Simulation summary

Calculations on a Pd_Sc center (site 3 of 3) in B-type Sc₂O₃ (1/12 substitution) with HISS yield a calculated widest gap near the Fermi level of 3.349 eV, a calculated gap between filled and empty levels of 3.349 eV, a net spin moment of the cell of 1 μB and a largest spin moment on one atom of 0.626 μB. Measurements on undoped Sc2O3 (cubic, Ia-3) find a band gap of 6.0 eV. With LDA, we obtain for a Zr_Hf center (site 3 of 4) in C2 Cr3 Hf4 N5 (R3m) (25% Zr substitution) a density of states within about 0.4 eV of the Fermi level of 0.418 states/eV per atom, a spin polarisation near the Fermi level of 23.02 %, a net spin moment of the cell of 5.397 μB and a largest spin moment on one atom of 2.014 μB.